DFT results

Task: estimate the r²SCAN+rVV10 result for an unsupported (001) slab of rutile TiO2 (space group P42/mnm) containing 10 cation layers (2×2 in-plane cell, uptake of 12 H2O per face per 84 Å²) (remark: this method missed its lab check).
Answer: surface energy σ (mean of both faces, relative to the crystal and free H2O at 0 K) -0.85 J m-2 and binding energy per adsorbed H2O relative to the pristine film (negative for favorable binding) -1.101 eV

Task: estimate the HSE06-D3(BJ)//r²SCAN+rVV10 result for the reaction Hf* + 4 F* + 4 HBr(g) → Hf vacancy + HfBr4(g) + 4 HF(g) at a top Hf atom (originally bonded to 6 F) on (100) surface of HfF4 (simulation cell with a 1.52 nm² cross-section parallel to the surface) (remark: r2SCAN+rVV10 missed its lab check on which materials etch).
Answer: overall reaction energy per removed atom 3.64 eV

Q: What does r²SCAN give for Al at the C position in 4H-SiC (global-minimum configuration found for each charge state) (remark: the same atoms are lower as another defect; not checked against measurements)?
A: The Ω_rel at q = 0 is 18.7 Å^3, the biaxial strain coefficient of the formation energy, (001) plane, tensile strain positive, charge state q = 0 is -426 meV/%, the dE_f/dε for uniaxial stress ∥ [100] (ε > 0 in tension, q = 0, min. over orientations) is -201 meV/% and the strain sensitivity of the defect formation energy under [100] uniaxial tensile stress, signed maximum over orientations (q = 0) is -155 meV/%.

Q: What does HSE06-D3//r²SCAN+rVV10 give for Si(nPr)(OMe)3 adsorbed on Si(100)-(2×1), with one OH and one H on each dimer, and every OH on the same side of the row (non-dissociative adsorption, θ = 0.42 nm⁻²) (remark: not checked against measurements)?
A: The adsorption energy, negative when adsorption is favourable is -0.88 eV.

Q: What does PBEsol on rescaled r²SCAN geometries give for Cl bound to a monovacancy in Ta (space group Im-3m) (equilibrium vacancies, 1 bar HCl + 1 bar H2, compound formation excluded) (remark: not checked against measurements)?
A: The log10 of the chlorine solubility (atoms per host atom) at 100 °C is -36.4, the log10 of the chlorine solubility (atoms per host atom) at 400 °C is -22.0 and the log10 of the chlorine solubility (atoms per host atom) at 800 °C is -15.2.

Task: estimate the binary-encounter-Bethe (BEB) theory on Hartree-Fock orbitals with an ωB97M-V threshold result for gaseous GeF(NH2)3 (name: triaminofluorogermane) (remark: not checked against measurements).
Answer: σ_ion (total, electron impact, 100 eV) 11.2 Å², σ_ion (total, electron impact, 200 eV) 9.29 Å², σ_ion (total, electron impact, 500 eV) 5.63 Å² and σ_ion (total, electron impact, 1000 eV) 3.46 Å²

Task: estimate the r²SCAN result for the vacancy–S complex (V_O–S_O) in low quartz (SiO2) (spin state with total moment 0 μB for defect charge 0 and 1 μB for defect charge -1) (remark: the same atoms are lower as another defect; from an extrapolated curve; such values missed their lab check).
Answer: relaxation energy in charge state -1, from the equilibrium geometry of charge state 0 1.55 eV and Huang-Rhys parameter for charge state -1, from the relaxed geometry of charge state 0 49

Q: What does GGA-PBEsol give for interstitial F at the Σ11 (113)[1-10] symmetric tilt grain boundary in L12 Al3Sc (one solute atom per 1.11 nm²) (remark: not checked against measurements)?
A: The minimum segregation energy over all sites, referenced to an interstitial site in bulk Al3Sc (negative = attractive) is -1.17 eV.

Q: What does RPBE//r²SCAN+rVV10 give for the etch reaction ZnO(s) + 2 HCl(g) + pyridine(g) → ZnCl2(py)(g) + H2O(g) (py = pyridine) of bulk solid phase of ZnO (space group P63mc) (remark: only r2SCAN+rVV10 has a lab check's verdict)?
A: The overall reaction energy per removed atom is -1.57 eV.

Q: What does HSE06 (partly with r²SCAN force constants) + T-matrix and Boltzmann transport give for interstitial H in BN (space group F-43m) (charge +1, no free-carrier scattering, 1e20 defects/cm³, 300 K, relaxation-time approximation) (remark: the same calculation in r2SCAN missed its lab check on dopants that give free carriers; the defect's scattering is probably a little low; from a small supercell, whose images affect the defect strongly; rough, as an atom is too loosely held to be harmonic)?
A: The frequency at which the cumulative κL reaches 50% of its total is 9.4 THz and the phonon mean free path ℓ at which the normalised accumulated κ is 50% is 140 nm.

Task: estimate the LAK with a full core hole on r²SCAN geometries result for an O atom (neighbours In at 2.05 Å (which has 5 O), In at 2.08 Å (5 O), Zn at 2.14 Å (5 O)) in amorphous InGaZnO4 quenched at 270 K/ps (defect-free, melt-quenched sample 4, broadened by 1 eV, energy scale aligned to the experimental peak of ZnO) (remark: not checked against measurements; a learned potential made the glass).
Answer: X-ray absorption cross-section σ at O K-edge peak 1 of 3 0.91 Mb, absolute height of the 2nd of 3 peaks in the oxygen K-edge absorption spectrum 0.61 Mb and photoabsorption cross-section σ at the 3rd of 3 O K-edge peaks 0.59 Mb

Task: estimate the r²SCAN result for an extra O atom in amorphous Ta50N32O18 (mean over cells, at the most stable site) (remark: a learned potential made the glass).
Answer: distance from O to the nearest host atom 2.00 Å and coordination number of O 4

Task: estimate the transition-state theory on optB88-vdW//r²SCAN+rVV10 result for MoCl5 adsorbed on a full inhibitor layer of acetic acid (bound by AcOH + OH* → C2H3O2* + H2O; 3.9 per nm²) on OH-terminated amorphous Ta2O5 (4.7 OH nm⁻²) (lateral cell area 1.27 nm², under 10 Pa of gas) (remark: not checked against measurements; one patch of a glass that a learned potential made; the slab has a lower form; with estimated vibrations).
Answer: log10 of the fractional coverage of physisorbed or chemisorbed intact molecules in equilibrium with the gas at 400 °C, not counting reactions -2.6

Q: What does optB88-vdW//r²SCAN+rVV10 give for the reaction [C4H9O3P]H* + HfCl4 → [C4H9O3P]HfCl3* + HCl at a full inhibitor layer of butylphosphonic acid (bound by BuPO3H2 → PC4H10O3* + ½ H2; 5.9 per nm²) on pristine Mo(110) (cell footprint 1.54 nm²) (remark: not checked against measurements; from a constrained structure, not a true saddle)?
A: The transition-state energy referenced to the reactants at infinite separation is 4.19 eV and the surface reaction barrier starting from the adsorbed state is 4.66 eV.

Q: What does B3LYP-D4/C-PCM with no outer waters give for [Co(NO3)(OH)(H2O)4]⁰(aq) (octahedral, quartet, ligand bound by 1 O; ligand, in any protonation state: nitrate)?
A: The bond length between Co and the ligand O atom is 2.220 Å, the d(Co–OH) is 1.935 Å, the shortest Co–OH2 bond length is 2.137 Å and the longest Co–O(aqua) distance is 2.193 Å.

Task: estimate the HSE06 on r²SCAN geometries result for an O atom (bonded to 2 In and 2 Ga; 3.15 Å from the defect) at interstitial H (charge -1; as a hydroxyl; nearest metals Ga at 2.3 Å, Ga at 2.5 Å, In at 2.7 Å, Ga at 2.9 Å and In at 3.1 Å) in amorphous In-Ga-O with In:Ga = 1:2 (remark: such values missed their lab check; a learned potential made the glass; metals trap two of the electrons, and in HSE06 such forms are almost never as stable as charge +1).
Answer: ¹⁷O NMR quadrupolar coupling parameter C_Q 1.71 MHz

Q: What does harmonic transition-state theory on RPBE//rev-vdW-DF2 give for the reaction MoNCl* → MoN* + Cl* on Mo/N-terminated β-Mo2N(001) (remark: the saddle has no imaginary mode on a rigid slab)?
A: The log10(kf/s⁻¹) at 200 °C is 1.8, the log10(kf/s⁻¹) at 300 °C is 3.7, the log10(kf/s⁻¹) at 400 °C is 5.0 and the log10 of the reverse rate constant in s⁻¹ at 300 °C, per site at unit coverages is 10.9.

Q: What does r²SCAN ΔSCF on r²SCAN+rVV10 geometries give for a surface O atom (bonded to 3 Zr, and to Si of the adsorbate; 0.7 Å below the adsorbate-free surface's top heavy atom) beside reacted SiH2I2 (split into SiH2 (on O and Zr), I (on Zr) and I (with no bond to the surface)) on ZrO2(-111) (monoclinic, hydroxylated, bridging OH at 4.5 nm⁻²) (surface coverage 0.75 nm⁻²) (remark: its lab check passed, but had no case like this; other products may be lower)?
A: The binding energy Eb of the oxygen 1s level with respect to the vacuum level of the surface without adsorbates (calibrated to one measured line) is 535.76 eV, the oxygen 1s core-electron binding energy shift (ΔCEBE) from the same level in the substrate is 1.10 eV, the O 1s core-level shift excluding final-state screening, relative to the same line of the substrate is 0.59 eV and the final-state contribution to the O 1s core-level shift relative to the substrate peak is 0.51 eV.

Task: estimate the r²SCAN result for interstitial N in Al (space group Fm-3m) (most stable site, N next to 4 Al) (remark: rough, from a coarse k-mesh).
Answer: V_rel 9.5 Å^3

Task: estimate the PW6B95-D3(BJ)//ωB97X-D3(BJ) result for the reactant complex of the gas-phase oxidative addition WCp2 + SiH2Cl2 → WH(SiHCl2)Cp2 (spin multiplicity 3) (remark: not checked against measurements; strong spin-orbit coupling is left out).
Answer: enthalpy minus the summed enthalpies of the isolated reactants, all at 298 K -16.8 kJ mol⁻¹

Q: What does transition-state theory on ωB97M(2)//PBE0-D3(BJ) give for the gas-phase reaction AlCl2(OiPr) → AlCl2(OH) + propene (remark: not checked against measurements)?
A: The log10 of the high-pressure-limit rate constant in s⁻¹ at 200 °C is -13.6, the log10 of the high-pressure-limit rate constant in s⁻¹ at 300 °C is -8.7 and the log10 of the high-pressure-limit rate constant in s⁻¹ at 400 °C is -5.3.

Q: What does HSE06 on r²SCAN+rVV10 geometries give for perovskite SrTiO3 with 1 Al for Ti and 1 F for O in 4 formula units (lowest arrangement found, stress-free, space group P4) (remark: not checked against measurements)?
A: The calculated VBM–CBM gap is 3.15 eV.

Q: What does HSE06 give for V_O near the orthorhombic Hf0.5Zr0.5O2(100)/amorphous SiO2 interface (1.8 Å into the orthorhombic Hf0.5Zr0.5O2 from interface 2, at a site bonded to 1 Hf + 2 Zr, Fermi level at the VBM of orthorhombic Hf0.5Zr0.5O2, against O2 molecules) (remark: one site in one model; not checked against measurements)?
A: The E_f (q = +1) is 2.38 eV, the E_f (q = 0) is 6.41 eV, the E_f (q = -1) is 11.42 eV and the E_f (q = -2) is 16.33 eV.

Q: What does RPBE on r²SCAN+rVV10 geometries give for the short-circuited Rh/o-Hf0.5Zr0.5O2/Rh heterostructure (polar Pca2_1 phase, all layers (111)-oriented) (6 cation planes thick, ordered alloy, fcc Rh strained to fit the film, abrupt single-domain model, polarization counted from cubic fluorite, polarized from bottom to top, with one O vacancy just above cation plane 1 from the bottom (by its place in the cubic fluorite), on a site that is fourfold in the bulk, one per 45 Å², neutral cell) (remark: not checked against measurements)?
A: The defect formation energy of the vacancy (chemical potential from O2 at 0 K, no correction applied) is 3.46 eV.

Task: estimate the ωB97M-V//ωB97X-D3(BJ) result for gaseous Nb(OH) (name: hydroxoniobium).
Answer: Nb 5s AO contribution to the excess-electron MO (optimized anion) 88 %, residual weight of the relaxed anion's extra-electron orbital after projecting out the occupied free-atom shells 8 % and root-mean-square radius of the excess electron's orbital at the optimized anion geometry 2.8 Å

Task: estimate the r²SCAN+rVV10 result for C at the CSL interface of Cu(111) with two graphene layers (most stable site, one solute atom per 0.66 nm², matched at 12:13 surface cells, rotated by 16.1°, graphene strained by -1.5% and -1.5%) (remark: an idealized interface, with no sites tried inside the graphene).
Answer: distance between the carbon solute and its closest copper neighbor 1.87 Å, C solute charge from Bader analysis -1.00 e, Hirshfeld magnetic moment on the C solute atom 0.00 Bohr magnetons and V_Voronoi of the C solute 7.2 Å^3

Task: estimate the rev-vdW-DF2 result for Ru(dmbd)(CO) adsorbed on Ru(0001) (dmbd: 2,3-dimethylbutadiene).
Answer: net atoms-in-molecules (AIM) charge of the adsorbate -0.43 e, Δφ on adsorption at 1.02 nm² per adsorbate -0.80 eV and largest harmonic frequency of the adsorbed species 3107 cm-1

Task: estimate the GGA-PBEsol result for the (102)[010] STGB in β-Sn (remark: not checked against measurements; a lower structure may exist; may depend on the cell's size).
Answer: W_sep (work of separation) 0.80 J m-2

Task: estimate the a mean-field microkinetic model on r²SCAN+rVV10//rev-vdW-DF2 (worse than guessing on published processes) result for thermal ALD of CoSi2 on Si-terminated CoSi2(111) using Co(CH2CHCH2)(CO)3 and then SiH3CH3 (doses: 10 Pa for 2 s then 100 Pa for 10 s, with 5 s purges) (remark: this model missed its lab check; growth from the precursor alone may be false; the model has no sink for the precursor's carbon, so any that stays limits growth; no growth of CoSi2, with solid C favoured; that may be false, as this functional puts deposition too far uphill; not yet steady; may be a numerical spike; a gap in growth may be false, as a full layer can jam in the model).
Answer: net number of Co atoms deposited per unit area per cycle at 300 °C 0.12 atoms/nm² and net number of Si atoms deposited per unit area per cycle at 300 °C 0.23 atoms/nm²

Task: estimate the ωB97M-V/SMD//B3LYP-D4 result for Sn-O scission by HCl(aq) in Sn(OH)3-OSn(OH)2CH3 (Sn-oxo resist cluster model) (route starting with metal binding of the new group, in 1 M pre-associated etchant with 3 extra explicit solvent waters) (remark: this method missed its lab check; the metal has fewer neighbors than in many solids, so may react far more easily than its film; the metal may hold too few waters; ωB97M-V's barriers on metals are below measured ones; forms with a further bridge, which can be much lower, were left out).
Answer: ΔE‡_elec(gas) contribution to ΔG‡ (25 °C) 13.1 kJ mol⁻¹, continuum solvation contribution to the Gibbs energy of activation at 25 °C 20.6 kJ mol⁻¹, ΔZPVE term in ΔG‡ (25 °C) -2.0 kJ mol⁻¹, ΔH_therm contribution to ΔG‡(25 °C) -1.4 kJ mol⁻¹ and activation entropy term −TΔS‡ at 25 °C 1.8 kJ mol⁻¹

Q: What does HSE06 give for V_O with 2 added H near the a-Al2O3/a-SiO2 interface (1.2 Å into the a-Al2O3 from interface 1) (remark: one site in one model; the defect moves or rebonds away from this site; not checked against measurements)?
A: The total binding energy with respect to 2 isolated H atoms (positive = stable), with the charge state held at +1 is 3.82 eV.

Q: What does ωB97M-V//r²SCAN+rVV10 give for dimethylbis(methylcyclopentadienyl)hafnium adsorbed on a full inhibitor layer of acetic acid (bound by AcOH + OH* → C2H3O2* + H2O; 6.7 per nm²) on amorphous HfO2 with 6.7 OH per nm² (1.19 nm² cell) (remark: not checked against measurements; one patch of a glass that a learned potential made)?
A: The molecular E_ads, negative for exothermic adsorption is -1.00 eV.